Simulation summary

Q: What does HSE give for the sulfur–oxygen complex (S_Ge–O_i) in diamond-cubic Ge (lowest-energy configuration for each charge state) (remark: a charge isn't stable at this strain)?
A: The defect level (+2/+1) above Ev with +2% biaxial strain in the (001) plane, in the energetically preferred orientation is -0.001 eV.